DFT results

low-density a-InGaZnO₄ model with ρ = 5.53 g·cm⁻³, Ga atom (bonded to 5 O; to 4 O without the defect; 3.28 Å from the defect) at an O vacancy (charge +2; the missing O was bonded to 2 Ga and 1 Zn; nearest metals Ga at 1.8 Å, Zn at 2.0 Å, Ga at 2.1 Å, Ga at 3.3 Å and Ga at 3.7 Å) | r2SCAN meta-GGA (remark: not checked against measurements; a learned potential made the glass; without the cell's charged background, about 0.2 eV higher per unit of positive charge; with the core hole its sign may differ) | initial-state Ga 1s core-level binding energy shift relative to the Ga average in the defect-free film 0.22 eV | initial-state ΔBE(Ga 1s) vs. the same atom without the defect -0.02 eV